Computed values

Q: What does transition-state theory with Eckart tunneling on ωB97M-V//ωB97X-D3(BJ) give for the gas-phase ligand exchange SiH3N(CH3)2 + Al(N(CH3)2)3 → SiH2(N(CH3)2)2 + AlH(N(CH3)2)2 (remark: not checked against measurements; a lower saddle may exist; overstated, as the saddle lies below the reactants)?
A: The log10 of the rate constant in cm³ molecule⁻¹ s⁻¹ (100 °C, high-pressure limit) is -17.0, the log10 of the rate constant in cm³ molecule⁻¹ s⁻¹ (200 °C, high-pressure limit) is -17.0, the log10 of the rate constant in cm³ molecule⁻¹ s⁻¹ (300 °C, high-pressure limit) is -17.0 and the log10 of the rate constant in cm³ molecule⁻¹ s⁻¹ (400 °C, high-pressure limit) is -17.0.

Q: What does transition-state theory with Eckart tunneling on r2SCAN-D4//ωB97X-D3(BJ) give for the gas-phase reaction Ru(C2H5)Cp(CO)2 + Si(OH)(CH3)(OSiH3)2 → Ru(OSi(CH3)(OSiH3)2)Cp(CO)2 + C2H6 (second reactant: a molecular model of a silanol beside a methyl; surface modeled: a low-k organosilicate) (remark: not checked against measurements)?
A: The log10 of the rate constant in cm³ molecule⁻¹ s⁻¹ (100 °C, high-pressure limit) is -45.4, the log10 of the rate constant in cm³ molecule⁻¹ s⁻¹ (200 °C, high-pressure limit) is -39.5, the log10 of the rate constant in cm³ molecule⁻¹ s⁻¹ (300 °C, high-pressure limit) is -35.6 and the log10 of the rate constant in cm³ molecule⁻¹ s⁻¹ (400 °C, high-pressure limit) is -32.8.

Task: estimate the transition-state theory with Eckart tunneling on r2SCAN-D4//ωB97X-D3(BJ) result for the gas-phase reaction MoH2Cp2 + C6H5OH → MoH(OC6H5)Cp2 + H2 (second reactant: a molecular model of a phenolic hydroxyl; surface modeled: an oxidised carbon mask, or a resist) (remark: not checked against measurements).
Answer: log10 of the rate constant in cm³ molecule⁻¹ s⁻¹ (100 °C, high-pressure limit) -36.4, log10 of the rate constant in cm³ molecule⁻¹ s⁻¹ (200 °C, high-pressure limit) -31.9, log10 of the rate constant in cm³ molecule⁻¹ s⁻¹ (300 °C, high-pressure limit) -29.0 and log10 of the rate constant in cm³ molecule⁻¹ s⁻¹ (400 °C, high-pressure limit) -26.8

Q: What does transition-state theory with Eckart tunneling on ωB97M-V//ωB97X-D3(BJ) give for the oxidative-addition pathway from Rh(acac)(CO) + CH₃OH to RhH(CH₃O)(acac)(CO) in the gas phase (acac: acetylacetonate) (remark: this method missed its lab check on rates; may be far slower at low pressure)?
A: The log10 of the rate constant in cm³ molecule⁻¹ s⁻¹ (100 °C, high-pressure limit) is -17.2, the log10 of the rate constant in cm³ molecule⁻¹ s⁻¹ (200 °C, high-pressure limit) is -16.7, the log10 of the rate constant in cm³ molecule⁻¹ s⁻¹ (300 °C, high-pressure limit) is -16.3 and the log10 of the rate constant in cm³ molecule⁻¹ s⁻¹ (400 °C, high-pressure limit) is -16.0.

Task: estimate the transition-state theory with Eckart tunneling on r2SCAN-D4//ωB97X-D3(BJ) result for the gas-phase reaction MoOCl4 + SiF(OSiH3)3 → MoOCl3F + SiCl(OSiH3)3 (second reactant: a molecular model of a fluoride; surface modeled: silica) (remark: not checked against measurements).
Answer: log10 of the rate constant in cm³ molecule⁻¹ s⁻¹ (100 °C, high-pressure limit) -28.4, log10 of the rate constant in cm³ molecule⁻¹ s⁻¹ (200 °C, high-pressure limit) -25.8, log10 of the rate constant in cm³ molecule⁻¹ s⁻¹ (300 °C, high-pressure limit) -24.0 and log10 of the rate constant in cm³ molecule⁻¹ s⁻¹ (400 °C, high-pressure limit) -22.8

Task: estimate the transition-state theory with Eckart tunneling on CCSD(T)//ωB97X-D3(BJ) result for the gas-phase conversion of ZnCl₂ to ZnClI via protonolysis by HI with release of HCl (remark: the same calculation in ωB97M-V missed its lab check on rates; its basis overbinds saddles with such heavy atoms, so the barrier is probably too low).
Answer: log10 of the rate constant in cm³ molecule⁻¹ s⁻¹ (100 °C, high-pressure limit) -12.7, log10 of the rate constant in cm³ molecule⁻¹ s⁻¹ (200 °C, high-pressure limit) -12.6, log10 of the rate constant in cm³ molecule⁻¹ s⁻¹ (300 °C, high-pressure limit) -12.4 and log10 of the rate constant in cm³ molecule⁻¹ s⁻¹ (400 °C, high-pressure limit) -12.3

Q: What does transition-state theory with Eckart tunneling on CCSD(T)//ωB97X-D3(BJ) give for the abstraction reaction ZnCl₂ + SiCl₃ → ZnCl + SiCl₄ in the gas phase (remark: this method's rates of abstraction were about tenfold off measurements; its basis overbinds saddles with such heavy atoms, so the barrier is probably too low)?
A: The log10 of the rate constant in cm³ molecule⁻¹ s⁻¹ (100 °C, high-pressure limit) is -16.6, the log10 of the rate constant in cm³ molecule⁻¹ s⁻¹ (200 °C, high-pressure limit) is -16.0, the log10 of the rate constant in cm³ molecule⁻¹ s⁻¹ (300 °C, high-pressure limit) is -15.6 and the log10 of the rate constant in cm³ molecule⁻¹ s⁻¹ (400 °C, high-pressure limit) is -15.3.

Q: What does transition-state theory with Eckart tunneling on PBE0-D3(BJ)//ωB97X-D3(BJ) give for the vapor-phase conversion of MoO₂F₂ and Zn(C₂H₅)₂ into MoO₂(C₂H₅)F and Zn(C₂H₅)F by exchange of ligands (remark: not checked against measurements; a lower saddle may exist; overstated, as the saddle lies below the reactants)?
A: The log10 of the rate constant in cm³ molecule⁻¹ s⁻¹ (100 °C, high-pressure limit) is -14.7, the log10 of the rate constant in cm³ molecule⁻¹ s⁻¹ (200 °C, high-pressure limit) is -14.9, the log10 of the rate constant in cm³ molecule⁻¹ s⁻¹ (300 °C, high-pressure limit) is -14.9 and the log10 of the rate constant in cm³ molecule⁻¹ s⁻¹ (400 °C, high-pressure limit) is -15.0.

Q: What does transition-state theory with Eckart tunneling on r2SCAN-D4//ωB97X-D3(BJ) give for the gas-phase conversion of WOCl₄ to WOCl₃I via protonolysis by HI with release of HCl (remark: the same calculation in ωB97M-V missed its lab check on rates)?
A: The log10 of the rate constant in cm³ molecule⁻¹ s⁻¹ (100 °C, high-pressure limit) is -19.2, the log10 of the rate constant in cm³ molecule⁻¹ s⁻¹ (200 °C, high-pressure limit) is -18.0, the log10 of the rate constant in cm³ molecule⁻¹ s⁻¹ (300 °C, high-pressure limit) is -17.1 and the log10 of the rate constant in cm³ molecule⁻¹ s⁻¹ (400 °C, high-pressure limit) is -16.5.

Q: What does transition-state theory with Eckart tunneling on PW6B95-D3(BJ)//ωB97X-D3(BJ) give for the oxidative addition reaction NiCl₂ + Si₂H₆ → Ni(SiH₃)₂Cl₂ in the gas phase (remark: the same calculation in ωB97M-V missed its lab check on rates; spin-contaminated; part of the path wasn't followed, so the barrier may be higher; needs a change of spin, so may be far slower; may be far slower at low pressure; a path in another spin may be far faster)?
A: The log10 of the rate constant in cm³ molecule⁻¹ s⁻¹ (100 °C, singlet path, high-pressure limit) is -16.1, the log10 of the rate constant in cm³ molecule⁻¹ s⁻¹ (200 °C, singlet path, high-pressure limit) is -15.7, the log10 of the rate constant in cm³ molecule⁻¹ s⁻¹ (300 °C, singlet path, high-pressure limit) is -15.3 and the log10 of the rate constant in cm³ molecule⁻¹ s⁻¹ (400 °C, singlet path, high-pressure limit) is -15.1.

Q: What does transition-state theory with Eckart tunneling on ωB97M-V//ωB97X-D3(BJ) give for the gas-phase reaction Hf(N(CH3)2)4 + cyclo[NHSiH2NHSiH2] → Hf(NHSiH2NHSiH2N(CH3)2)(N(CH3)2)3 (second reactant: a molecular model of a silazane ring of two Si; surface modeled: silicon nitride) (remark: not checked against measurements; a structure keeps a stray imaginary mode; overstated, as the saddle lies below the reactants)?
A: The log10 of the rate constant in cm³ molecule⁻¹ s⁻¹ (100 °C, high-pressure limit) is -9.6, the log10 of the rate constant in cm³ molecule⁻¹ s⁻¹ (200 °C, high-pressure limit) is -9.7, the log10 of the rate constant in cm³ molecule⁻¹ s⁻¹ (300 °C, high-pressure limit) is -10.5 and the log10 of the rate constant in cm³ molecule⁻¹ s⁻¹ (400 °C, high-pressure limit) is -11.4.

Q: What does transition-state theory with Eckart tunneling on PBE0-D3(BJ)//ωB97X-D3(BJ) give for the gas-phase oxidative addition Mo(CH2CHCH2)Cp(CO) + SiH2Cl2 → MoH(CH2CHCH2)(SiHCl2)Cp(CO) (remark: the same calculation in ωB97M-V missed its lab check on rates; may be far slower at low pressure)?
A: The log10 of the rate constant in cm³ molecule⁻¹ s⁻¹ (100 °C, high-pressure limit) is -15.7, the log10 of the rate constant in cm³ molecule⁻¹ s⁻¹ (200 °C, high-pressure limit) is -15.6, the log10 of the rate constant in cm³ molecule⁻¹ s⁻¹ (300 °C, high-pressure limit) is -15.6 and the log10 of the rate constant in cm³ molecule⁻¹ s⁻¹ (400 °C, high-pressure limit) is -15.6.